Simulation summary

According to DD-r²SCANH, NaHSeO<sub>4</sub> in I-4, no. 82 has a calculated E<sub>gap</sub> of 6.90 eV.
According to SCAN, LuRuIn5 in P4/mmm (on the lattice of LaRuIn5) has a DOS near E<sub>F</sub> (about ±0.2 eV) of 0.400 states/eV per atom.
According to PBEsol, Ga<sub>4</sub>HgP<sub>4</sub>Se in R3m, no. 160 (remark: without LO-TO splitting) has an ω<sub>max</sub>(Γ) of 369 1/cm.
According to PBEsol, HgSnS<sub>2</sub> in P-3m1, no. 164 (remark: doubtful: the gap is so narrow that the bands may be crossed or inverted) has a calculated min. direct gap of 0.599 eV.
At the HSE06 level, Be3MgTe4 in P-43m shows a mass density of 4.656 g/cm3, an average nearest-neighbor distance of 2.511 angstrom, a cell length a of 5.852 angstrom and a ⟨d⟩ from the Mg site to its 4 NNs of 2.696 angstrom.
At the HSE06 level, Y2Ni2CSi2 in C2/m (at 1.5 GPa) (remark: without LO-TO splitting) shows an ω<sub>max</sub>(Γ) of 822 1/cm.
At the r²SCAN+SOC level, NbMoSi in Fmmm shows an E<sub>f</sub> of -0.46 eV/atom.
At the PBEsol level, PbCuF<sub>6</sub> in R-3, no. 148 shows an average volume per atom of 14.8 Å³/atom.
At the HSE06 level, Al<sub>3</sub>InP<sub>2</sub>As<sub>2</sub> in P-4m2, no. 115 (+2% strain along the [110] axis, no transverse cell relaxation) shows a calculated E<sub>gap</sub> of 2.02 eV.
According to HSE06, K2NiF4-type ZrBa<sub>2</sub>O<sub>4</sub> (under 6 GPa pressure) has a calculated E<sub>gap</sub> of 4.63 eV.
According to HSE06, BaPt2P4 in Immm has a calculated E<sub>gap</sub> of 0.00 eV.
According to PBEsol, Al<sub>4</sub>In<sub>3</sub>P<sub>4</sub>As<sub>3</sub> in R3m, no. 160 has an average volume per atom of 23.5 Å³/atom.
According to HSE06, MgCa<sub>4</sub>Se<sub>5</sub> in R-3m, no. 166 has a calculated E<sub>gap</sub> of 3.03 eV.
According to PBEsol, NbHf<sub>3</sub>C<sub>2</sub>N<sub>2</sub> in P-6m2, no. 187 (keeping the Hf<sub>3</sub>ZrC<sub>2</sub>N<sub>2</sub> lattice) has a resistivity ρ at 300 K of 31.3 uOhm cm.
At the BEEF-vdW level, CdPb<sub>2</sub>Se<sub>2</sub>Te in P3m1, no. 156 (remark: without LO-TO splitting) shows an ω<sub>max</sub>(Γ) of 139 1/cm.
According to r²SCAN+D3(BJ), AlV<sub>3</sub>NbTa in R3m, no. 160 has a DOS near E<sub>F</sub> (about ±0.4 eV) of 1.010 states/eV per atom and an energy of mixing ΔE<sub>mix</sub> (reference states: Nb<sub>2</sub>V<sub>3</sub>Al and Ta<sub>2</sub>V<sub>3</sub>Al, both in space group R-3m) of 0.741 meV atom⁻¹.